Calculated properties

Mo3MgS4 (P-1) by r²SCAN → net magnetic moment μ 0.00 μB per atom
Ba2YCoO5 (P21/c) by r²SCAN+U → net magnetic moment μ 0.00 μB per atom
ordered Mg0.8Hg0.2S (Cmc21) by HSE06 → net magnetic moment μ 0.00 μB per atom
W3Bi17O34 (P1) by r²SCAN (remark: the magnetic order is undecided) → net magnetic moment μ 0.02 μB per atom
NaGeSbO5 (C2/c) by r²SCAN → net magnetic moment μ 0.00 μB per atom
Sc3NiSi3 (C2/m) by r²SCAN+rVV10 → net magnetic moment μ 0.00 μB per atom
Ca5Si3 (I4/mcm) by GGA-PBEsol → net magnetic moment μ 0.00 μB per atom
Mg17HgAl11 (Cm) by r²SCAN → net magnetic moment μ 0.00 μB per atom
CrSb7As24Te48 (Cm) by r²SCAN+rVV10 (remark: the magnetic order is undecided) → net magnetic moment μ 0.04 μB per atom
BiAl2P (P-4m2) by r²SCAN → net magnetic moment μ 0.00 μB per atom
(NO2)8Tc(AsF6)7F6 (P1) by r²SCAN+rVV10 (remark: the magnetic order is undecided) → net magnetic moment μ 0.03 μB per atom
La2Ni (C2/m) by r²SCAN (remark: the magnetic order is undecided) → net magnetic moment μ 0.14 μB per atom
ordered YMg0.75Zn0.25 (P4/mmm) by r²SCAN+rVV10 → net magnetic moment μ 0.05 μB per atom
Ce2Co15Ga2 (R-3m) by r²SCAN → net magnetic moment μ 1.16 μB per atom
hexagonal InGaO3 (P63/mmc) by HSE06 → net magnetic moment μ 0.00 μB per atom
Mn8La18SiSb36 (C2) by r²SCAN → net magnetic moment μ 0.00 μB per atom
Cu2MgGe2 (I4/mmm) by r²SCAN → net magnetic moment μ 0.00 μB per atom
Hf5VSb2 (I4/mcm) by r²SCAN → net magnetic moment μ 0.00 μB per atom
Sb8Te9 (R-3m) by r²SCAN → net magnetic moment μ 0.00 μB per atom
Ag3PTe4 (Pmn21) by r²SCAN+rVV10 → net magnetic moment μ 0.00 μB per atom
RuFe15P64 (C2) by r²SCAN → net magnetic moment μ 0.00 μB per atom
In2Mg5Sr (Immm) by r²SCAN+rVV10 → net magnetic moment μ 0.00 μB per atom
NbCuS2 (P63/mmc) by r²SCAN → net magnetic moment μ 0.00 μB per atom
Y4SiN3 (P63/mmc) by r²SCAN → net magnetic moment μ 0.00 μB per atom